Calculations on the (100) surface of Cs2MnO4Rb (Imm2, No. 44) (thickness t = 12.5 Å) with r2SCAN+rVV10 (remark: doubtful: it includes the strain energy of another functional's geometry) yield a surface energy σ of 0.4 J/m2.
With WC, we obtain for the (010) surface of Be2MgS3 (Cc, No. 9) (thickness t = 5.5 Å) (remark: doubtful: it includes the strain energy of another functional's geometry) a surface energy σ of 0.8 J/m2.
Calculations on the (100) surface of AlAsIn4P4 (I-4m2, No. 119) (thickness t = 8.3 Å) with PBEsol yield a surface energy σ of 0.7 J/m2.
With EAM (force field), we obtain for the (100) surface of Ag8Au (I4/mmm, No. 139) (thickness t = 17.2 Å) a surface energy σ of 1.1 J/m2.
Calculations on the (001) surface of AgMgSr (Pnma, No. 62) (thickness t = 8.8 Å) with r2SCAN+D4 (remark: doubtful: it includes the strain energy of another functional's geometry) yield a surface energy σ of 0.7 J/m2.
Calculations on the (110) surface of O6PtRa2Sr (Fm-3m, No. 225) (thickness t = 12.1 Å) with HSE03 (remark: doubtful: it includes the strain energy of another functional's geometry) yield a surface energy σ of 0.7 J/m2.
Calculations on the (100) surface of Co3Mn (I4/mmm, No. 139) (thickness t = 8.6 Å) with HSE06 (remark: doubtful: it includes the strain energy of another functional's geometry) yield a surface energy σ of 1.4 J/m2.
With PBEsol, we obtain for the (100) surface of Hg2Zn3S4Se (I-4m2) (7.9 Å film) a surface energy σ of 0.4 J/m2.